Simulation summary

HF-mediated Si–O bond breaking with H3O⁺ participation in the oxidized-SiGe model compound SiF3-OGe(OH)3 in water, 3 extra explicit H2O, [preassociated etchant] = 1 M, associative mechanism
functional: ωB97M-V/C-PCM//B3LYP-D4
remark: this method missed its lab check; the change with temperature is unreliable
log10 of the reaction rate per bond in 1/s from the Eyring equation at 80 °C with the preassociated etchant complex at 1 M: 2.2

Si-Si bond scission by OH⁻(aq) across the SiH-Si dimer of the H-passivated Si9 cage cut from Si(100) to model silicon, 3 added explicit waters, c(etchant) = 1 mol/L, along the associative path
functional: LC-ωPBE-D3(BJ)/SMD//B3LYP-D4
remark: this method missed its lab check; the change with temperature is unreliable
base-10 logarithm of the per-bond Eyring rate in s⁻¹ at 80 °C and an etchant concentration of 1 mol L⁻¹: 2.1

the aqueous cleavage of the Ge-S bond of Ge(OH)3-SGeH3 (a cluster model of sulfur-passivated germanium) by water, 3 further explicit waters, in pure water, associative path
functional: PBE0-D3(BJ)/SMD//B3LYP-D4
remark: this method missed its lab check; the change with temperature is unreliable
log10 k (Eyring, per bond, k in s⁻¹, 80 °C, pure water): -0.9
log10 k (Eyring, per bond, k in s⁻¹, 160 °C, pure water): -0.3

the aqueous cleavage of the Ge-H bond of Ge(SiH3)2F-H (a cluster model of SiGe) by HF, 3 further explicit waters, etchant at 1 mol/L, associative path
functional: LC-ωPBE-D3(BJ)/SMD//B3LYP-D4
remark: this method missed its lab check; the change with temperature is unreliable; ωB97M-V's barriers for Ge and SiGe are far above those from measured etch rates
base-10 logarithm of the per-bond Eyring rate in s⁻¹ at 80 °C and an etchant concentration of 1 mol L⁻¹: -7.3

breaking of the Si–H bond in Si(OH)F2-H by aqueous OH⁻, 3 added explicit waters, c(etchant) = 1 mol/L, along the associative path
functional: r2SCAN-D4/SMD//B3LYP-D4
remark: this method missed its lab check; the change with temperature is unreliable
base-10 logarithm of the per-bond Eyring rate in s⁻¹ at 80 °C and an etchant concentration of 1 mol L⁻¹: 4.3

the aqueous cleavage of the Ge-O bond of GeCl2(OH)-OGeH3 (a cluster model of GeO2) by H2O2 (keeping its O-O bond), 3 further explicit waters, etchant at 1 mol/L, associative path
functional: ωB97M-V/C-PCM//B3LYP-D4
remark: this method missed its lab check; the change with temperature is unreliable
base-10 logarithm of the per-bond Eyring rate in s⁻¹ at 80 °C and an etchant concentration of 1 mol L⁻¹: 3.6

the aqueous oxidation of the Ge-Sn bond of GeH2(OH)-SnH3 (a cluster model of GeSn) by HO2⁻, 3 further explicit waters, etchant at 1 mol/L, one-step oxidation
functional: PBE0-D3(BJ)/SMD//B3LYP-D4
remark: this method missed its lab check; the change with temperature is unreliable
base-10 logarithm of the per-bond Eyring rate in s⁻¹ at 80 °C and an etchant concentration of 1 mol L⁻¹: 3.3

the aqueous cleavage of the Ge-Si bond of GeH(GeH3)2-SiH3 (a cluster model of SiGe) by F⁻, 3 further explicit waters, etchant at 1 mol/L, direct path with no adduct
functional: ωB97M-V/C-PCM//B3LYP-D4
remark: this method missed its lab check; the change with temperature is unreliable; ωB97M-V's barriers for Ge and SiGe are far above those from measured etch rates
base-10 logarithm of the per-bond Eyring rate in s⁻¹ at 80 °C and an etchant concentration of 1 mol L⁻¹: -15.2